(101)-oriented α-cristobalite SiO₂ with 4.9 single surface silanol groups per square nanometer, etch step (*CH2)(*O)2SiF + HCl(g) → (*CH2)(*O)SiClF + *OH (HCl breaking the Si-O back bond; CH2 in place of one of the site's O neighbours), 1.63 nm² cell by HSE06-D3(BJ)//r2SCAN+rVV10 with a ωB97M-V cluster correction (remark: not checked against measurements) => initial-state adsorption energy E_ad (negative for binding) -0.37 eV, energy of the product state with respect to the non-interacting reactants 0.79 eV
I/Si(100)-(2×1) with I-Si-Si-I dimers, etch step (*Si)2(*SiI)SiI + I2(g) → (*Si)(*SiI)SiI2 + *SiI (I2 breaking the Si-Si back bond), 1.18 nm² cell by RPBE//r2SCAN+rVV10 (remark: not checked against measurements; includes the strain of a crowded layer) => initial-state adsorption energy E_ad (negative for binding) 0.02 eV